Simulation summary

| Compound | Case | Theory | Remark | Result |
|---|---|---|---|---|
| SiH2OC(CH3)(CHC(CH3)(O))* → SiHOC(CH3)(CHC(CH3)(O))* + H* on Rh(100) | - | optB88-vdW//rev-vdW-DF2 | the same calculation in rev-vdW-DF2 missed its lab check | activation energy (Ea) relative to the adsorbed reactant state 0.36 eV |
| the reaction Al(CH3CH(CH2)CH3)3Cl* → Al(CH3CH(CH2)CH3)2Cl* + CH3CH(CH2)CH3* on Al/Cu-terminated θ-CuAl2(101) | - | rev-vdW-DF2 | this method missed its lab check | activation energy (Ea) relative to the adsorbed reactant state 0.24 eV |
| the reaction MoOCl3* → MoOCl2* + Cl* on Mo(110) precovered with 14.3 Al per nm² | 1.12 nm² cell | rev-vdW-DF2 | this method missed its lab check on clean surfaces' barriers; it may split as it lands | activation energy (Ea) relative to the adsorbed reactant state 0.15 eV |
| reaction Ru(Me-amd)2(CO)2* → Ru(Me-amd)(CO)2* + Me-amd* on Ru(0001) precovered with 1.3 Me-amd per nm² | 1.59 nm² cell, Me-amd: N,N'-dimethylacetamidinate | rev-vdW-DF2 | this method missed its lab check on clean surfaces' barriers; the search may have missed a lower arrangement of the layer | activation energy (Ea) relative to the adsorbed reactant state 0.41 eV; transition-state energy referenced to the vapor-phase reactant -3.84 eV |
| CCCHCHO* → CCCHCO* + H* on Ir(100) | - | optB88-vdW//rev-vdW-DF2 | the same calculation in rev-vdW-DF2 missed its lab check | activation energy (Ea) relative to the adsorbed reactant state 0.59 eV |
| breakdown of CHCHCHCHCCH already adsorbed on Hf/N-terminated HfN(100) into CHCHCH* and CHCCH* | - | rev-vdW-DF2 | this method missed its lab check | activation energy (Ea) relative to the adsorbed reactant state 1.35 eV |
| the reaction Ru(acac)2(CO)2* → Ru(acac)(CO)2* + acac* on Al-terminated RuAl(100) precovered with 1.9 CH3CH(CH2)CH3 per nm² | 1.61 nm² cell, acac: acetylacetonate | optB88-vdW//rev-vdW-DF2 | the same calculation in rev-vdW-DF2 missed its lab check on clean surfaces' barriers | activation energy (Ea) relative to the adsorbed reactant state 0.14 eV |